First-principles data

r²SCAN run on a-InGaZnO₄ at a low density of 5.24 g/cm³, O atom (neighbours Ga at 1.86 Å (which has 4 O), Ga at 1.86 Å (4 O), In at 2.17 Å (5 O)), quenched, defect-free, sample ID 3 (remark: not checked against measurements; a learned potential made the glass) finished: initial-state oxygen 1s core-electron binding energy minus its mean value in the film without defects = -0.04 eV